Formula & Space group & System & Theory & Remark & Result \\
\hline
Rb2SrBeH6 & Cmc21 & - & r2SCAN meta-GGA & - & density 2.48 g/cc; formation energy with respect to competing phases 92 meV/atom; cohesive energy per atom 2.47 eV atom⁻¹ \\
Fe4Ge3 & C2/m & - & r2SCAN meta-GGA & the magnetic order is undecided & net spin moment 0.03 μ_B/atom \\
Y$_2$ScFe$_6$Os$_3$B$_6$ & R$\bar{3}$m, No. 166 & - & r2SCAN meta-GGA & - & magnetic moment increase Δμ/μ under 1% tensile volumetric strain 1.18 % \\
Y$_8$CoPd$_7$Sb$_8$(210) surface & F$\bar{4}$3m, No. 216 & spin-unpolarized & r2SCAN+rVV10 & - & surface energy σ 1.47 J/m2 \\
LuSiBr$_6$ & P$\bar{3}$1m, No. 162 & - & r2SCAN+rVV10 & - & enthalpy of formation -1.44 eV atom⁻¹ \\
indium monoantimonide (InSb) & Pnnm, No. 58 & - & r2SCAN+rVV10 & - & net spin moment 0.00 μ_B/atom \\
Rb$_4$Ti$_2$NH$_2$OF$_{15}$ & P1, No. 1 & - & derived from DFT (r2SCAN) & - & r²SCAN bandgap before the G₀W₀ correction 3.82 eV \\
HfCoPd$_2$ & P4/mmm, No. 123 & - & DFT (PBEsol) & - & density 12.90 g/cc; formation energy with respect to competing phases 109 meV/atom; N(E$_F$) 0.64 per eV per atom \\